Relaxed structures from a DFT study of a free-standing 0.65 nm thick (111) film of Al2Sc (Fd-3m); 5 atomic layers, both faces Al-terminated and cut 1.64 Å above the next Sc layer

They can include metastable forms, forms that only their symmetry keeps from distorting, and reference structures, such as a clean host or a free molecule. Many lattices were held, and may come from another functional.

A film (7 Al and 2 Sc atoms), relaxed in PBEsol:
9
Lattice="5.3436 0 0 2.6718 4.6277 0 0 0 19.4" pbc="T T F"
Al 4.025 2.324 7.547
Al 6.662 2.324 7.547
Al 5.344 4.608 7.547
Sc 0 0 8.975
Al 2.672 1.543 9.7
Sc 5.344 3.085 10.425
Al 1.319 0.761 11.853
Al 4.025 0.761 11.853
Al 2.672 3.105 11.853

A film (7 Al and 2 Sc atoms), relaxed in r2SCAN:
9
Lattice="5.3436 0 0 2.6718 4.6277 0 0 0 19.4" pbc="T T F"
Al 4.024 2.323 7.541
Al 6.663 2.323 7.541
Al 5.344 4.609 7.541
Sc 0 0 8.974
Al 2.672 1.543 9.7
Sc 5.344 3.085 10.426
Al 1.319 0.762 11.859
Al 4.024 0.762 11.859
Al 2.672 3.104 11.859
